rVV10 run on TlLuPI, freestanding sheet, two layers, turned 180°, Tl over Lu (remark: doubtful) finished: conduction band minimum below the vacuum level = 4.1 eV
PBEsol run on MgCdSeS in I212121, 1 + 1 superlattice finished: ΔEf = -0.9 eV atom⁻¹